Calculated properties

With harmonic transition-state theory on optB88-vdW//rev-vdW-DF2, we obtain for the reaction Cu(acac)2* + H* → Cu(acac)* + Hacac* on Al-terminated θ-CuAl2(001) (Hacac: acetylacetone (enol), acac: acetylacetonate) (remark: the same calculation in rev-vdW-DF2 missed its lab check on barriers; a bond is so stretched that an adsorbate may be little more than its pieces; the barrier may be far too high, as the path may not begin at the reactant's lowest pose) a 200 °C forward rate constant per site at unit coverages, log10(k/s⁻¹) of -10.0, a 300 °C forward rate constant per site at unit coverages, log10(k/s⁻¹) of -5.9 and a 400 °C forward rate constant per site at unit coverages, log10(k/s⁻¹) of -3.0.

Calculations on orthorhombic Ca₂Pd₂Cd (Immm) (crystal structure from r²SCAN, cell edges a, b, c in order of increasing length) with r2SCAN + Boltzmann transport with a constant mean free path (remark: this method missed its lab check; the bands' parts of the mean Hall coefficient nearly cancel, so unequal scattering could change even its sign) yield a normal Hall coefficient at 295 K (low field along a, negative for n-type conduction) of -0.114 ×10⁻¹⁰ m³/C, a normal Hall coefficient at 295 K (low field along b, negative for n-type conduction) of -0.127 ×10⁻¹⁰ m³/C, a normal Hall coefficient at 295 K in a weak magnetic field parallel to c (negative for n-type conduction) of -0.825 ×10⁻¹⁰ m³/C and an ordinary Hall effect (OHE) coefficient averaged over orientations at 295 K (weak field, negative for electrons) of -0.355 ×10⁻¹⁰ m³/C.

Calculations on SiH₂SiH₂ adsorbed on the Mo (111) facet with r2SCAN+rVV10//rev-vdW-DF2 (remark: the same calculation in rev-vdW-DF2 missed its lab check) yield a formation energy ΔE_f with respect to gaseous SiH₄ and H₂ of -3.49 eV.

Calculations on phosphorus substituted for silicon at the (131) twin boundary in C54-structured TiSi₂ (most stable site, one solute atom per 0.73 nm², with a the shortest axis and c the longest) with r²SCAN yield a r_min(P–Ti) measured from the solute of 2.50 Å, a r_min(P–Si) measured from the solute of 2.51 Å, a Q_Bader(P solute) of -1.32 e and a Voronoi volume of the P solute of 13.7 Å³.

With rev-vdW-DF2, we obtain for the reaction cod* → cyclo[CCH2CH2CHCHCH2CH2CH]* + H* on Ru(0001) (cod: 1,5-cyclooctadiene) (remark: this method missed its lab check) an activation energy from the adsorbed reactant of 0.15 eV and a transition-state energy relative to the gas-phase reactant of -2.21 eV.

With r2SCAN+rVV10//rev-vdW-DF2, we obtain for the AlH₃F* + TiF₃* ⟶ TiHF₃* + AlH₂F* step at the Al-terminated γ-TiAl (110) slab (remark: the same calculation in rev-vdW-DF2 missed its lab check; a bond is so stretched that an adsorbate may be little more than its pieces; the energy of spin polarization is rev-vdW-DF2's; the barrier may be far too high, as the path may not begin at the reactant's lowest pose; the path may not begin at the reactant's pose; the slab's lower magnetic state isn't used) an activation barrier from reactants adsorbed at infinite separation of 0.66 eV.

With r2SCAN+rVV10, we obtain for layered hexagonal (held flat) Al0.67Sc0.33N with Ge on 18.8% of the cation sites and compensating vacancies on 6.25% of the cation sites (stress-free, one quasi-random Al20Sc16Ge9N48 cell) an average Bader charge of Al of 2.51 e, an average Bader charge of Sc of 1.89 e, an average Bader charge of Ge of 2.09 e and an average Bader charge of N of -2.07 e.

With PBEsol + Boltzmann transport with a constant mean free path, we obtain for orthorhombic Ir₂Si (Pnma) (DFT-r2SCAN optimised structure, b_0 < a_0 < c_0) (remark: not checked against measurements) a transverse Lorentz-force magnetoresistance Δρ/ρ (mean over three axes, B × MFP = 100 T nm) of 1.7 %, a transverse Lorentz-force magnetoresistance Δρ/ρ (mean over three axes, B × MFP = 1000 T nm) of 43 %, an orbital Δρ_∥/ρ_0 averaged over three axes at Bℓ = 100 T·nm of 0.92 % and an orbital Δρ_∥/ρ_0 averaged over three axes at Bℓ = 1000 T·nm of 21 %.